aqueous species Sr(C3H3O4)(H2O)6⁺, dodecahedral, singlet, ligand bound by 2 carboxyl O, protonated at carboxyl O; ligand, in any protonation state: malonate
functional: B3LYP-D4/C-PCM with 12 explicit outer waters
average Sr–O(carboxyl) bond length: 2.686 Å
mean bond length ⟨Sr–O_w⟩: 2.643 Å
n_HB donated to outer-shell waters: 12
hydrogen-bond number N_HB (donor: outer waters, acceptor: solute): 5